First-principles data

formula	symmetry	system	theory	remark	result
MgV2O4	I41/amd	Ta substituting for Mg, 1 in 4	r2SCAN+D3(BJ)	not the ground state; doubtful: the cell's symmetry or starting geometry may have kept it from a lower structure	mean density of states in a window of roughly ±0.4 eV centred on EF 0.336 states/eV per atom
In₆La₅Y	No. 71	-	PBEsol	-	Debye characteristic temperature from elastic data 194.0 K
Au₄Ge₃MgSr₂	No. 115	neutral Mg antisite on the Au site (site 3 of 3), 30-atom supercell, referenced to the pure elements	r2SCAN+rVV10	-	E_f 1.4 eV
BiGa₂Sb	No. 115	-	RPA@r2SCAN	-	mixing energy relative to GaSb and GaBi in the F4̄3m structure 5.020 meV per atom
B₄Cr₂VW₃	No. 5	neutral B vacancy (site 1 of 3), 30-atom supercell	HSE06	-	mean density of states in a window of roughly ±0.4 eV centred on EF 0.320 states/eV per atom
bcc Mo	-	substitutional Sr impurity, 3.12% Sr-doped	r2SCAN	-	mean density of states in a window of roughly ±0.4 eV centred on EF 0.574 states/eV per atom
Ag₄Ca₅Pd(101) surface	No. 123	10.6 Å thick layer	HSE06	-	work function Φ 3.2 eV
Ge₂Si₇Sn₇	No. 3	substitutional Ga impurity at the Sn site (site 4 of 5), substituted fraction x = 1/14	SevenNet-l3i5 (machine-learned potential)	-	substitutional energy -0.3 eV
Ba₆Ni₅O₁₅	No. 155	substitutional Se impurity at the Ni site (site 2 of 3), substituted fraction x = 1/5	r2SCAN+rVV10	-	total spin moment per cell 4 μ_B; largest on-site spin moment 1.599 μ_B
B₄InP₅	No. 8	neutral P vacancy (next to 3 B), 30-atom supercell	PBEsol	-	mean density of states in a window of roughly ±0.4 eV centred on EF 0.128 states/eV per atom
Ir₂PbY₅	No. 69	neutral Ir vacancy (site 2 of 2), 32-atom supercell, referenced to the pure elements	r2SCAN	-	E_f 2.4 eV
LaMg₂Pt₂	No. 139	-	HISS	-	mean density of states in a window of roughly ±0.4 eV centred on EF 0.370 states/eV per atom